Simulation summary

At the HSE06 level, the copper gallium ditelluride (11-20) surface (space group P3m1) (4.2 Å thick film) shows a computed smallest direct gap of 2.580 eV. In experiments on bulk CuGaTe2 (chalcopyrite, I-42d), the band gap is 1.23 eV. According to r2SCAN, the BaPd2Au (11-20) surface (space group R-3m) (4.6 Å thick film) has a mean distance to the nearest neighbour of 2.762 Å, a distance between the film's outermost nuclei of 2.471 Å and a shortest distance between two atoms of 2.687 Å. According to r2SCAN, a (101) film of Nb5Ga3 (about 11 Å thick, with Ta for the outermost Nb) has a density of states within about 0.2 eV of the Fermi level of 0.814 states/eV per atom. At the PBEsol level, the Ca3Mg2Ag (110) surface (space group P4/mmm) (5.2 Å thick film) shows a density of states within about 0.2 eV of the Fermi level of 0.796 states/eV per atom. According to HSE06, a neutral Ag-on-Zn antisite in Pd3AgZn (space group C2/m) (30-atom cell, from the pure elements) (remark: doubtful: it includes the strain energy of another functional's geometry) has a defect formation energy of 1.67 eV. According to PBEsol, a (100)-oriented film of CuNiO2 (thickness t ≈ 7 Å (ordered-cell indices), Ag substitution at the outermost Cu sites) has a mean distance to the nearest neighbour of 1.969 Å, a height between the outermost atoms of 6.922 Å and a distance from a replaced site to the nearest atom of the rest of the film of 2.402 Å. At the optB86b-vdW level, PdCu3Ag5 (space group Imm2) (remark: doubtful: it includes the strain energy of another functional's geometry) shows an energy of formation of 0.03 eV/atom. At the LDA level, the YAuAgIn (110) surface (space group F-43m) (4.9 Å thick film) shows a density of states within about 0.2 eV of the Fermi level of 0.556 states/eV per atom. According to PBEsol+SOC, Cu at the Ti position in Heusler TiCo2Al (space group Fm-3m) (Cu doping level: 25%) has a density of states within about 0.4 eV of the Fermi level of 0.695 states/eV per atom, a net spin moment of the cell of 0.002 μB and a largest spin moment on one atom of 0.000 μB. According to r2SCAN, a neutral Al vacancy (site 1 of 5) in Al5PAs2Sb2 (space group R3m) (40-atom cell, from the pure elements) (remark: doubtful) has a defect formation energy of 3.50 eV. At the PBEsol level, Pt at the Ru position in RuIr2Co (space group I-4m2) (Pt doping level: 12.5%) (remark: doubtful) shows a density of states within about 0.4 eV of the Fermi level of 1.192 states/eV per atom, a spin polarisation near the Fermi level of -1.18 %, a net spin moment of the cell of 0.302 μB and a largest spin moment on one atom of 0.892 μB. According to HSE06, the K2VBr6 (111) surface (space group Fm-3m) (11.7 Å thick film) has a net moment of 0.11 μB/atom. According to rVV10, neutral Ga on the In site (site 3 of 3) in In3Ga5Se6S2 (space group P3m1) (supercell size: 48 atoms) has a computed gap between filled and empty levels of 0.096 eV. According to r2SCAN, Pb substituting for W in W (space group Im-3m) (1 in 54) (remark: doubtful) has a density of states within about 0.4 eV of the Fermi level of 0.464 states/eV per atom. At the r2SCAN+SOC level, a neutral vanadium-site vacancy (6-fold site) in V5GaGe2 (space group C2/c) (supercell size: 32 atoms, reference: pure elements) (remark: doubtful: it includes the strain energy of another functional's geometry) shows a defect formation energy of 2.42 eV. According to PBEsol, neutral Cu on the S site (3-fold site) in ZrCuGaS3 (space group Cmcm) (supercell size: 36 atoms, reference: pure elements) has a defect formation energy of 3.23 eV.